Q: What does DFT (PBEsol) give for K substituting for Mo in VMoO5 (P4/n) (1 in 4)?
A: The spin polarization P close to the Fermi level is -24.73 % and the maximum site-projected spin moment is 0.096 Bohr magnetons.

Q: What does PBEsol+DMFT give for Co substituting for Cu in MgPtCuIn (F-43m) (1 in 8)?
A: The maximum PM-phase persistent d-shell moment is 1.067 Bohr magnetons and the largest equal-time local magnetic moment of any d shell is 1.604 Bohr magnetons.

Q: What does HISS give for the BaCuPS4(100) surface (I-4) (6.8 Å thick layer)?
A: The VBM depth below vacuum is 6.39 eV.

Task: estimate the DFT (PBEsol) result for the ZrPd2Ag(110) surface (P4/mmm) (4.8 Å thick layer).
Answer: surface energy γ 1.40 J/m²

Q: What does r2SCAN meta-GGA give for an Al-for-Pt substitution (Al_{Pt}) in L12 TiPt3 (1/24 substitution)?
A: The cell parameter a is 3.920 angstrom, the average distance from the impurity site to the 12 nearest atoms is 2.762 angstrom and the lattice volume change on a per-atom basis is -0.080 %.

Q: What does r2SCAN+D3(BJ)-ATM give for the SrMgAgAl2(010) surface (Imm2) (9.0 Å thick layer) (remark: doubtful)?
A: The N(E) within ~0.2 eV of EF is 0.607 states/eV per atom.

Q: What does SOGGA11 give for the neutral Cu vacancy (V_{Cu}) (site 3 of 10) in AgCu19 (P-1) (40-atom supercell, Ag-rich conditions) (remark: doubtful: it includes the strain energy of another functional's geometry)?
A: The formation energy E_f is 0.55 eV.

Task: estimate the OFR2 result for the Ca2Ag(101) surface (I4/mcm) (12.2 Å thick layer) (remark: doubtful).
Answer: N(E) within ~0.2 eV of EF 0.789 states/eV per atom

Q: What does PBEsol+DMFT give for FeNi6Ag (P4/mmm)?
A: The maximum PM-phase persistent d-shell moment is 2.456 Bohr magnetons and the largest equal-time local magnetic moment of any d shell is 2.705 Bohr magnetons.

Q: What does DFT (PBEsol) give for Pb2CN2BrCl (Cm)?
A: The average volume per atom is 21.8 Å3/atom.

Q: What does HISS+SOC give for Y4PtCu3 (Pmm2)?
A: The N(E) within ~0.4 eV of EF is 0.566 states/eV per atom.

Q: What does r2SCAN+rVV10 give for Mo2Sb3 (C2/m) (remark: doubtful: the average over energy may be far from the value at the Fermi level itself, and can even change the other way)?
A: The N(E) within ~0.4 eV of EF is 0.452 states/eV per atom.

Task: estimate the DFT (PBEsol) result for a Br-for-Te substitution (Br_{Te}) (next to 3 Au, 1 Sb and 2 Sn) in AuSnSbTe3 (P21/m) (1/12 substitution).
Answer: energy of substitution -0.47 eV

Task: estimate the r2SCAN+SOC result for the ScRuPtSn(100) surface (I-4m2) (6.4 Å thick layer).
Answer: work function φ 4.06 eV

Q: What does SOGGA11 give for a W-for-Pd substitution (W_{Pd}) in CsCl-type PdAl (1/16 substitution) (remark: doubtful)?
A: The energy of substitution is 2.23 eV.

Q: What does BEEF-vdW give for the (110) surface of TiMoC (I41md) (7.5 Å film)?
A: The N(E) within ~0.2 eV of EF is 0.686 states/eV per atom.

Task: estimate the DFT (PBEsol) result for the HfTi2SiO8(100) surface (Imm2) (9.6 Å thick layer).
Answer: surface energy γ 0.90 J/m²

Task: estimate the DFT (PBEsol) result for the Pt2Ag3(001) surface (P42/m) (8.0 Å thick layer).
Answer: work function φ 5.07 eV

Q: What does PET-OMat-S (machine-learned potential) give for Sr substituting for Ba (site 2 of 2) in Ba3Sc2BiO9 (P-3m1) (1 in 6) (remark: doubtful)?
A: The energy of substitution is 0.03 eV.

Q: What does OFR2 give for the (110) surface of Sc5As4S (I4/m) (12.0 Å film)?
A: The work function φ is 3.83 eV.

Q: What does r2SCAN meta-GGA give for a Co-for-Pd substitution (Co_{Pd}) (site 1 of 3) in La4Pd3Ag (Pmm2) (1/12 substitution)?
A: The cell parameter a is 3.990 angstrom, the unit-cell edge length b is 4.710 angstrom, the unit-cell edge length c is 11.12 angstrom, the average distance from the impurity site to the 9 nearest atoms is 3.035 angstrom and the lattice volume change on a per-atom basis is -1.130 %.

Task: estimate the HSE06 hybrid DFT result for ZnHg2In3P3S3 (Cm).
Answer: calculated Eg 1.20 eV

Q: What does PET-OMat-S (machine-learned potential) give for a Ge-for-As substitution (Ge_{As}) (next to 3 Ir and 6 Zr) in ZrIrAs (P31m) (1/9 substitution)?
A: The energy of substitution is 0.00 eV.

Q: What does DFT (PBEsol) give for the Sc6Ru5Sn(001) surface (Immm) (20.3 Å thick layer)?
A: The work function φ is 4.00 eV.